DFT results

Boltzmann equation in PET-MAD, on a structure that the potential relaxed and DFT didn't run on CdGa4ON4 in Cmc2_1, temperature: 300 finished: average κ_L at 300 K (MLIP, BTE) = 31.13 W m⁻¹ K⁻¹, isotopically pure mean κ_L at 300 K (MLIP, BTE) = 34.52 W m⁻¹ K⁻¹, average phonon broadening relative to mode frequency at 300 K from the BTE with a machine-learning force field = 0.48 %, relative coherence contribution to the lattice thermal conductivity at 300 K (BTE, machine-learned potential) = 0.71 %, τ_4ph⁻¹/τ_tot⁻¹ for heat-carrying phonons at T = 300 K (machine-learned potential, Boltzmann equation) = 5.3 %, κ-weighted median phonon MFP (MLIP, BTE, 300 K) = 60.6 nm
Boltzmann equation in PET-MAD, on a structure that the potential relaxed and DFT didn't run on Be2Ge3O8 in P2/m, temperature: 300 finished: average κ_L at 300 K (MLIP, BTE) = 27.13 W m⁻¹ K⁻¹, BTE-calculated κ_latt in the direction of easiest heat flow at 300 K (ML interatomic potential) = 42.08 W m⁻¹ K⁻¹, Boltzmann-transport lattice thermal conductivity κ_l along the poorest-conducting direction at 300 K from a machine-learned force field = 16.68 W m⁻¹ K⁻¹, ratio of maximum to minimum directional lattice thermal conductivity at 300 K from the Boltzmann transport equation with a machine learning interatomic potential = 2.52, isotopically pure mean κ_L at 300 K (MLIP, BTE) = 28.31 W m⁻¹ K⁻¹, average phonon broadening relative to mode frequency at 300 K from the BTE with a machine-learning force field = 1.00 %
Boltzmann equation in PET-MAD, on a structure that the potential relaxed and DFT didn't run on TaIrSn in F-43m, temperature: 300, grain: 50 finished: average κ_L at 300 K (MLIP, BTE) = 15.20 W m⁻¹ K⁻¹, BTE-calculated κ_latt in the direction of easiest heat flow at 300 K (ML interatomic potential) = 15.20 W m⁻¹ K⁻¹, Boltzmann-transport lattice thermal conductivity κ_l along the poorest-conducting direction at 300 K from a machine-learned force field = 15.20 W m⁻¹ K⁻¹, ratio of maximum to minimum directional lattice thermal conductivity at 300 K from the Boltzmann transport equation with a machine learning interatomic potential = 1.00, isotopically pure mean κ_L at 300 K (MLIP, BTE) = 15.37 W m⁻¹ K⁻¹, average phonon broadening relative to mode frequency at 300 K from the BTE with a machine-learning force field = 0.59 %
Boltzmann equation in PET-MAD, on a structure that the potential relaxed and DFT didn't run on Ca2HgAsP in Cmc21, temperature: 300 finished: average κ_L at 300 K (MLIP, BTE) = 0.75 W m⁻¹ K⁻¹, BTE-calculated κ_latt in the direction of easiest heat flow at 300 K (ML interatomic potential) = 0.92 W m⁻¹ K⁻¹, Boltzmann-transport lattice thermal conductivity κ_l along the poorest-conducting direction at 300 K from a machine-learned force field = 0.54 W m⁻¹ K⁻¹, ratio of maximum to minimum directional lattice thermal conductivity at 300 K from the Boltzmann transport equation with a machine learning interatomic potential = 1.70, isotopically pure mean κ_L at 300 K (MLIP, BTE) = 0.75 W m⁻¹ K⁻¹, average phonon broadening relative to mode frequency at 300 K from the BTE with a machine-learning force field = 5.20 %
Boltzmann equation in PET-MAD, on a structure that the potential relaxed and DFT didn't run on BeZn2GeP2Se2 in Pmc2_1, temperature: 300 finished: average κ_L at 300 K (MLIP, BTE) = 21.57 W m⁻¹ K⁻¹, BTE-calculated κ_latt in the direction of easiest heat flow at 300 K (ML interatomic potential) = 24.99 W m⁻¹ K⁻¹, Boltzmann-transport lattice thermal conductivity κ_l along the poorest-conducting direction at 300 K from a machine-learned force field = 16.93 W m⁻¹ K⁻¹, ratio of maximum to minimum directional lattice thermal conductivity at 300 K from the Boltzmann transport equation with a machine learning interatomic potential = 1.48, isotopically pure mean κ_L at 300 K (MLIP, BTE) = 23.36 W m⁻¹ K⁻¹, average phonon broadening relative to mode frequency at 300 K from the BTE with a machine-learning force field = 0.69 %
Boltzmann equation in PET-OMat, on a structure that the potential relaxed and DFT didn't run on BeFeAlO4 in Pnma, temperature: 300 finished: average κ_L at 300 K (MLIP, BTE) = 16.16 W m⁻¹ K⁻¹, BTE-calculated κ_latt in the direction of easiest heat flow at 300 K (ML interatomic potential) = 18.73 W m⁻¹ K⁻¹, Boltzmann-transport lattice thermal conductivity κ_l along the poorest-conducting direction at 300 K from a machine-learned force field = 11.83 W m⁻¹ K⁻¹, ratio of maximum to minimum directional lattice thermal conductivity at 300 K from the Boltzmann transport equation with a machine learning interatomic potential = 1.58, isotopically pure mean κ_L at 300 K (MLIP, BTE) = 16.21 W m⁻¹ K⁻¹, average phonon broadening relative to mode frequency at 300 K from the BTE with a machine-learning force field = 0.92 %
Boltzmann equation in PET-MAD, on a structure that the potential relaxed and DFT didn't run on B-Nb2O5 in C2/c, temperature: 300 finished: average κ_L at 300 K (MLIP, BTE) = 5.23 W m⁻¹ K⁻¹, BTE-calculated κ_latt in the direction of easiest heat flow at 300 K (ML interatomic potential) = 6.33 W m⁻¹ K⁻¹, Boltzmann-transport lattice thermal conductivity κ_l along the poorest-conducting direction at 300 K from a machine-learned force field = 4.65 W m⁻¹ K⁻¹, ratio of maximum to minimum directional lattice thermal conductivity at 300 K from the Boltzmann transport equation with a machine learning interatomic potential = 1.36, isotopically pure mean κ_L at 300 K (MLIP, BTE) = 5.24 W m⁻¹ K⁻¹, average phonon broadening relative to mode frequency at 300 K from the BTE with a machine-learning force field = 2.60 %; vs expt.: Nb2O5 (amorphous): thermal conductivity 1 W/(m K) (film, 298 K, before heating, picosecond thermoreflectance)
Boltzmann equation in PET-MAD, on a structure that the potential relaxed and DFT didn't run on BaSr3Mg4Si4 in P4mm, temperature: 300 finished: average κ_L at 300 K (MLIP, BTE) = 3.90 W m⁻¹ K⁻¹, BTE-calculated κ_latt in the direction of easiest heat flow at 300 K (ML interatomic potential) = 4.39 W m⁻¹ K⁻¹, Boltzmann-transport lattice thermal conductivity κ_l along the poorest-conducting direction at 300 K from a machine-learned force field = 2.94 W m⁻¹ K⁻¹, ratio of maximum to minimum directional lattice thermal conductivity at 300 K from the Boltzmann transport equation with a machine learning interatomic potential = 1.49, isotopically pure mean κ_L at 300 K (MLIP, BTE) = 3.95 W m⁻¹ K⁻¹, average phonon broadening relative to mode frequency at 300 K from the BTE with a machine-learning force field = 1.52 %
Boltzmann equation in PET-OMat, on a structure that the potential relaxed and DFT didn't run on Ba3Gd2Te2O12 in Pn-3m, temperature: 300 finished: average κ_L at 300 K (MLIP, BTE) = 2.61 W m⁻¹ K⁻¹, BTE-calculated κ_latt in the direction of easiest heat flow at 300 K (ML interatomic potential) = 2.61 W m⁻¹ K⁻¹, Boltzmann-transport lattice thermal conductivity κ_l along the poorest-conducting direction at 300 K from a machine-learned force field = 2.61 W m⁻¹ K⁻¹, ratio of maximum to minimum directional lattice thermal conductivity at 300 K from the Boltzmann transport equation with a machine learning interatomic potential = 1.00, isotopically pure mean κ_L at 300 K (MLIP, BTE) = 2.62 W m⁻¹ K⁻¹, average phonon broadening relative to mode frequency at 300 K from the BTE with a machine-learning force field = 2.22 %
Boltzmann equation in PET-MAD, on a structure that the potential relaxed and DFT didn't run on Be2GeSiN4 in I-42m, temperature: 300 finished: average κ_L at 300 K (MLIP, BTE) = 88.21 W m⁻¹ K⁻¹, BTE-calculated κ_latt in the direction of easiest heat flow at 300 K (ML interatomic potential) = 99.33 W m⁻¹ K⁻¹, Boltzmann-transport lattice thermal conductivity κ_l along the poorest-conducting direction at 300 K from a machine-learned force field = 65.97 W m⁻¹ K⁻¹, ratio of maximum to minimum directional lattice thermal conductivity at 300 K from the Boltzmann transport equation with a machine learning interatomic potential = 1.51, isotopically pure mean κ_L at 300 K (MLIP, BTE) = 104.75 W m⁻¹ K⁻¹, average phonon broadening relative to mode frequency at 300 K from the BTE with a machine-learning force field = 0.22 %
Boltzmann equation in PET-MAD, on a structure that the potential relaxed and DFT didn't run on magnesium tantalate (MgTa2O6) in P4_2/mnm, temperature: 300 finished: average κ_L at 300 K (MLIP, BTE) = 3.74 W m⁻¹ K⁻¹, BTE-calculated κ_latt in the direction of easiest heat flow at 300 K (ML interatomic potential) = 3.81 W m⁻¹ K⁻¹, Boltzmann-transport lattice thermal conductivity κ_l along the poorest-conducting direction at 300 K from a machine-learned force field = 3.70 W m⁻¹ K⁻¹, ratio of maximum to minimum directional lattice thermal conductivity at 300 K from the Boltzmann transport equation with a machine learning interatomic potential = 1.03, isotopically pure mean κ_L at 300 K (MLIP, BTE) = 3.75 W m⁻¹ K⁻¹, average phonon broadening relative to mode frequency at 300 K from the BTE with a machine-learning force field = 5.27 %
Boltzmann equation in PET-OMat, on a structure that the potential relaxed and DFT didn't run on Cu3CdO4 in Pm-3n, temperature: 300, grain: 50 finished: average κ_L at 300 K (MLIP, BTE) = 5.76 W m⁻¹ K⁻¹, BTE-calculated κ_latt in the direction of easiest heat flow at 300 K (ML interatomic potential) = 5.76 W m⁻¹ K⁻¹, Boltzmann-transport lattice thermal conductivity κ_l along the poorest-conducting direction at 300 K from a machine-learned force field = 5.76 W m⁻¹ K⁻¹, ratio of maximum to minimum directional lattice thermal conductivity at 300 K from the Boltzmann transport equation with a machine learning interatomic potential = 1.00, isotopically pure mean κ_L at 300 K (MLIP, BTE) = 5.81 W m⁻¹ K⁻¹, average phonon broadening relative to mode frequency at 300 K from the BTE with a machine-learning force field = 3.28 %